DFT results

Task: estimate the r²SCAN result for orthorhombic Zr4NiN2 (001) (Cmcm, No. 63) (Zr termination above N).
Answer: WF 3.33 eV